Computed values

* Nb3HfCN3 [Pm-3m]: HSE06 hybrid DFT K_0 324 GPa
* Ba4P2FBr [P2/m]: DFT (PBEsol) ΔH_f -1.79 eV atom⁻¹
* cubic perovskite strontium metasilicate: HSE06 hybrid DFT computed energy gap 4.76 eV
* Ge2STeSe2 [Cm]: r2SCAN+D3(BJ) maximum zone-centre phonon frequency ω_max of the modelled cell 395.5 cm⁻¹, enthalpy of mixing ΔH_mix from the Cm end members Ge2SSe3 and Ge2STe3 8.548 meV per atom
* MgIr2 [Fd-3m]: r2SCAN meta-GGA density of states N(E) averaged over approximately E_F ± 0.2 eV 0.845 states/eV per atom, intraband plasma frequency ω_p (isotropic average) 3.960 eV, direction-averaged ρλ 11.29 10⁻¹⁶ Ω m²
* K2H2Se [C2/c]: DFT (PBEsol) ΔH_f -0.66 eV atom⁻¹
* Al3BN2P2 [P-4m2], (001) in-plane biaxial strain of +1.6%: HSE06 hybrid DFT lowest zone-center optical phonon frequency (negative if imaginary) 187.0 cm⁻¹
* Zn3Cd2MgSe6 [P3m1], at the lattice parameters of MgCd2Zn3S6: r2SCAN meta-GGA (remark: without LO-TO splitting) highest optical phonon frequency at Γ 383 cm⁻¹
* Ag2SrTe2 [P-3m1]: HISS+SOC (remark: without LO-TO splitting) highest optical phonon frequency at Γ 128 cm⁻¹
* Ag4AuCu [C2/m]: DFT (PBEsol) density of states N(E) averaged over approximately E_F ± 0.4 eV 0.260 states/eV per atom, maximum zone-centre phonon frequency ω_max of the modelled cell 191.1 cm⁻¹
* Sc3S4 [I4/mmm], +1.6% equibiaxial strain in (100), other strain components zero: r2SCAN+D3(BJ) density of states N(E) averaged over approximately E_F ± 0.2 eV 0.279 states/eV per atom, energy relative to the unstrained structure 7.133 meV per atom, average of the two in-plane principal stresses (tension taken as positive) 3.507 GPa
* BaNiZnBr6 [P312]: WC K_0 32 GPa
* hexagonal diamond elemental silicon, (10-10) in-plane biaxial strain of +1.5%: rSCAN computed minimum direct band gap 1.130 eV [experimental value: unstrained Si (phase not stated): smallest direct gap = 3.4 eV (4.2 K, at the Γ point)]
* AuCs4Br3 [Cmmm]: optB86b-vdW (remark: doubtful: it includes the strain energy of another functional's geometry) ΔH_f -1.61 eV atom⁻¹
* Zn3Cd3MgS7 [R3m], at the lattice parameters of MgCd3Zn3Se7: r2SCAN meta-GGA mean NN distance 2.503 Å, average distance from the S site to its 4 nearest neighbors 2.560 Å
* Mg2Sr3BaAs4 [Cm], uniaxial strain ∥ [001]: +1.5%: r2SCAN meta-GGA energy relative to the unstrained structure 0.968 meV per atom, uniaxial tensile stress (negative in compression) 0.694 GPa